Computed values

crystal; case; functional; remark; r(Cl-C) at the TS, bond broken [Å]; lower bound on the imaginary frequency of the transition state [1/cm]
bare anatase TiO2(001); etch step CH3Cl(g) → CH3 (on 1 O) + Cl (on 1 Ti), with the surface's Ti-O parted (CH3Cl breaking its C-Cl bond), 1.28 nm² cell; r²SCAN+rVV10; the surface is metastable, as it has a lower form; 2.22; 491